Computed values

Formula & Space group & System & Theory & Remark & Lattice thermal conductivity (LTC) at T = 200 K [W m-1 K-1] & Lattice thermal conductivity (LTC) at T = 400 K [W m-1 K-1] & Lattice thermal conductivity (LTC) at T = 600 K [W m-1 K-1] \\
\hline
zinc blende indium phosphide & - & S on the P site, q = +1, n$_{def}$ = 1 × 10²⁰ cm⁻³, no scattering by free carriers & r2SCAN + T-matrix and Boltzmann transport & this method missed its lab check on dopants that give free carriers; the defect's scattering is probably a little low & 69.1 & 33.3 & 20.4 \\
α-Al2O3 & R-3c & Zn on Al's site, charge -1, no free-carrier scattering, 1e20 defects/cm³, averaged over directions & HSE06 (partly with r2SCAN force constants) + T-matrix and Boltzmann transport & the same calculation in r2SCAN missed its lab check on dopants that give free carriers; the defect's scattering is probably a little low & 51.3 & 22.0 & 14.7 \\
wurtzite zinc oxide & - & Ni on the Zn site, q = +1, S = 3/2, n$_{def}$ = 1×10²⁰ cm⁻³, without phonon–carrier scattering, orientational average & PBEsol (partly with r2SCAN force constants) + T-matrix and Boltzmann transport & the same calculation in r2SCAN missed its lab check on dopants that give free carriers; the defect's scattering is probably a little low; leaves out scattering by the defect's spin or reorientation & 71.7 & 30.2 & 18.1 \\
beta-gallium(III) oxide & #12 & Fe on the Ga site, octahedral Ga site, charge +2, 3 unpaired electrons, no free-carrier scattering, 1e20 defects/cm³, averaged over directions & HSE06 (partly with r2SCAN force constants) + T-matrix and Boltzmann transport & the same calculation in r2SCAN missed its lab check on dopants that give free carriers; the defect's scattering is probably a little low; leaves out scattering by the defect's spin or reorientation; the change in the bonds probably reaches beyond the atoms calculated & 22.6 & 10.7 & 7.15 \\
monoclinic hafnia & #14 & Ni in an interstitial position, charge state +2, free-carrier scattering neglected, defect concentration 1 × 10²⁰ cm⁻³, directionally averaged & r2SCAN + T-matrix and Boltzmann transport & this method missed its lab check on dopants that give free carriers; the defect's scattering is probably a little low; the host's anharmonic force constants fit less well than usual & 17.0 & 8.55 & 5.92 \\
diamond (carbon) & - & substitutional Pd impurity, q = +1, S = 1/2, n$_{def}$ = 1 × 10²⁰ cm⁻³, no scattering by free electrons or holes & r2SCAN + T-matrix and Boltzmann transport & this method missed its lab check on dopants that give free carriers; leaves out scattering by the defect's spin or reorientation; rough, as its spin state depends on the k-points & 498 & 398 & 374 \\
MgO (magnesium oxide) & #225 & As in an interstitial position, q = +3, n$_{def}$ = 1 × 10²⁰ cm⁻³, no scattering by free carriers & HSE06 (partly with r2SCAN force constants) + T-matrix and Boltzmann transport & the same calculation in r2SCAN missed its lab check on dopants that give free carriers; the defect's scattering is probably a little low & 38.8 & 24.0 & 17.3 \\
3C-silicon carbide & - & W on the C site, q = +2, W relaxed off-site, no electron–phonon scattering, defect density 1e20 cm⁻³ & PBEsol (partly with r2SCAN force constants) + T-matrix and Boltzmann transport & the same calculation in r2SCAN missed its lab check on dopants that give free carriers; the defect's scattering is probably a little low; may not be converged in the phonon mesh; from a small supercell, whose images affect the defect strongly & 144 & 103 & 81.4 \\
cubic boron arsenide & #216 & H on the As site, neutral charge state, relaxed off-site H, defect density 1e20 cm^-3 & r2SCAN + T-matrix and Boltzmann transport & this method missed its lab check & 137 & 84.6 & 67.7 \\
rutile GeO2 & P42/mnm & Cl on O's site, charge +1, no free-carrier scattering, 1e20 defects/cm³, averaged over directions & r2SCAN + T-matrix and Boltzmann transport & this method missed its lab check on dopants that give free carriers; the defect's scattering is probably a little low; rough, as an atom is too loosely held to be harmonic & 67.8 & 31.3 & 20.5 \\
zinc blende indium arsenide & #216 & B on the In site, neutral charge state, defect density 1×10²⁰ cm⁻³ & r2SCAN + T-matrix and Boltzmann transport & this method missed its lab check; the host's gap nearly or wholly closes in this functional & 21.2 & 11.6 & 7.77 \\
ZnInGaO$_{4}$ (indium gallium zinc oxide) & #160 & Li in an interstitial position, orientationally averaged, ordered configuration, 1×10²⁰ cm⁻³ defects in the +1 charge state, without scattering by free carriers & r2SCAN + T-matrix and Boltzmann transport & this method missed its lab check on dopants that give free carriers; the defect's scattering is probably a little low; the real, disordered material conducts heat much less well & 35.7 & 15.5 & 10.1 \\